First-principles data

We ran transition-state theory on optB88-vdW//r2SCAN+rVV10 on (cyclopentadienyl)tris(dimethylamido)hafnium adsorbed on a full inhibitor layer of butanal (bound by butanal → C4H8O*; 0.9 per nm²) on amorphous Si3N4 with 4.3 NH2 and 4.3 NH per nm² (1.16 nm² cell) (remark: not checked against measurements; one patch of a glass that a learned potential made; the slab has a lower form; with estimated vibrations) and found that its Arrhenius Ea for molecular desorption at 250 °C is 1.27 eV, its lg(k_des/s⁻¹), molecular desorption, T = 150 °C is 3.9, its lg(k_des/s⁻¹), molecular desorption, T = 250 °C is 6.8 and its lg(k_des/s⁻¹), molecular desorption, T = 350 °C is 8.8.
We ran DFT-HSE06 on a vacancy of O next to a vacancy of O in HfZrO4 (Pc) (polar orthorhombic phase, Hf and Zr in alternate (001) planes, charge -1, spin 1/2, on the O site with 2 Hf and 2 Zr at a mean 2.19 Å and the O site with 2 Hf and 2 Zr at a mean 2.19 Å, about C1 symmetry, nucleus: Zr with 6 O at 2.07 to 2.24 Å, 3.4 Å from the atom with the most spin) (remark: not checked against measurements; this charge is never the stable one) and found that its ⁹¹Zr quadrupole coupling constant CQ is -35.0 MHz and its asymmetry of the EFG tensor is 0.24.
When the AlH(CH3)2Br* + TiBr3* → Ti(CH3)Br3* + AlH(CH3)Br* step on the (110) surface of Al3Ti with Al termination is calculated with harmonic transition-state theory on r2SCAN+rVV10//rev-vdW-DF2 (remark: the same calculation in rev-vdW-DF2 missed its lab check on barriers; may include the slab's own magnetism; the program warned about an electronic state), the lg(kf/s⁻¹) at 200 °C, site-normalised, unit coverages is 6.8, the lg(kf/s⁻¹) at 300 °C, site-normalised, unit coverages is 7.7, the lg(kf/s⁻¹) at 400 °C, site-normalised, unit coverages is 8.3 and the base-10 logarithm of the per-site reverse rate constant in s⁻¹ at 300 °C and unit coverages is 6.5.
We ran PBE0-D3(BJ)//ωB97X-D3(BJ) on the gas-phase dissociative electron attachment e⁻ + SnMe3(NH2) → SnMe2(NH2) + CH3⁻ (remark: not checked against measurements) and found that its thermochemical reaction threshold ΔE(0 K) is 2.83 eV.
When SiH2CH3 adsorbed on Si-terminated MnP-type RhSi(011) (axes b < a < c) is calculated with rev-vdW-DF2, the closest Si(ads)–Rh(surf) contact is 2.38 Å, the closest H(ads)–Rh(surf) contact is 1.79 Å, the r(C–H) within the adsorbate is 1.10 Å, the r(C–Si) within the adsorbate is 1.88 Å and the length of the longest Si-H bond within the adsorbed species is 1.66 Å.
We ran DFT-r2SCAN on a Ga atom (bonded to 5 O; 3.41 Å from the defect) at an O vacancy holding one H (charge -1; as H on metal; the missing O was bonded to 1 In, 1 Ga and 1 Zn; nearest metals In at 1.7 Å, Ga at 1.8 Å, Zn at 2.1 Å, Zn at 2.8 Å and Ga at 3.1 Å) in amorphous InGaZnO4 cooled from the melt at 3 K/ps (remark: such values missed their lab check; a learned potential made the glass; metals trap two of the electrons, and in HSE06 such forms are almost never as stable as charge +1) and found that its ⁷¹Ga quadrupolar coupling constant C_Q is -18.5 MHz and its asymmetry ηQ of the quadrupole coupling tensor is 0.35.
We ran rev-vdW-DF2 on CC(O)O adsorbed on Ir(211) and found that its closest C(ads)–Ir(surf) contact is 1.99 Å, its closest O(ads)–Ir(surf) contact is 2.14 Å, its C–C bond distance in the adsorbate is 1.48 Å and its length of the longest C-O bond within the adsorbed species is 1.41 Å.
We ran DFT-r2SCAN on Mg on Hf's site next to N on O's site in monoclinic HfO2 (P21/c) (charge +2, at a 3-fold site of O, C1 symmetry, local vibrational mode: the 2nd highest of 2, an asymmetric O-N-O stretch) and found that its fraction of the mode's kinetic energy localized on the defect's N atom is 0.53, its fraction of the mode's kinetic energy on one O atom 1.38 Å from the defect N atom is 0.31 and its fraction of the mode's kinetic energy on one O atom 1.32 Å from the defect N atom is 0.09.